[optB88-vdW] SnPtGe (F4̄3m): E_form = -0.23 eV per atom
[DFT-PBEsol] Ca₂VN₃ (Cmc2₁), molybdenum on the vanadium site (Mo(V)), site fraction 1/6: net spin magnetisation per cell = 0.997 μB, largest atomic spin magnetic moment = 0.182 μB
[vdW-DF3-opt1] Hf₂ZnN (R3̄m) (remark: doubtful: it includes the strain energy of another functional's geometry): E_form = -1.11 eV per atom
[HISS] Ti₂CoZn (P4/mmm): calculated band gap = 0.00 eV
[DFT-r2SCAN] (001) Hf₃CoGe₂ surface (Pnma), film 15.4 angstroms in thickness: avg. NN distance rNN = 2.518 Å, extent of the slab's atomic coordinates along the surface normal = 14.36 Å, smallest interatomic separation = 2.325 Å
[DFT (LDA)] TaSn₄S₆Se₄ (P3m1), bismuth on the tin site (Bi(Sn)) (site 2 of 4), site fraction 1/12: N(E) within ~0.4 eV of EF = 0.249 states/eV per atom
[r²SCAN+SOC] (110) Y₂PdGa surface (P4/mmm), film 12.4 angstroms in thickness: calculated band gap = 0.00 eV
[DFT-PBEsol] HfTaSi, (100)-cut slab, thickness ≈ 11 Å, indices referred to the ordered cell, Nb substituted for the outermost Ta: work function φ = 4.09 eV
[DFT-PBEsol] InP (indium phosphide), (100)-cut slab, ≈14 Å thick, P → N substitution at the outermost P sites: electron affinity χ = 4.68 eV
[DFT-HSE06] Hg₂ZnSTe₂ (Cm), arsenic on the tellurium site (As(Te)) (site 2 of 4), 8.33% As doping: calculated energy of the lowest unoccupied state relative to the highest occupied state = 0.000 eV
[DFT-HSE06] PbSe₂ (lead diselenide) (I4/mcm), sodium on the lead site (Na(Pb)), site fraction 1/8: calculated largest Eg near the Fermi energy = 0.366 eV, calculated energy of the lowest unoccupied state relative to the highest occupied state = 0.000 eV
[DFT-HSE06] (100) CaZrIr₂Al surface (I4̄m2), film 8.4 angstroms in thickness: calculated band gap = 0.00 eV
[DFT-PBEsol] CrMo₂Co₅ (Cmmm) (remark: doubtful: the cell and its end members may not have kept one structure): enthalpy of mixing ΔH_mix from the Cmmm end members Cr₃Co₅ and Mo₃Co₅ = -22.59 meV/atom
[optPBE-vdW] coesite (SiO2) (C2/c), Li substituting for Si (site 1 of 2), 1 in 8: ΔE_sub = 9.34 eV
[DFT-PBEsol] Mg₂La₃In₄ (C2/m), neutral magnesium-on-indium antisite defect (Mg(In)) (3-fold site), pure-element reservoirs, 36-atom supercell: defect formation energy = 0.92 eV
[DFT-HSE06] Ga₃NP₂ (Imm2), neutral gallium-on-phosphorus antisite defect (Ga(P)), 30 atoms per supercell: calculated largest Eg near the Fermi energy = 0.835 eV, calculated energy of the lowest unoccupied state relative to the highest occupied state = 0.835 eV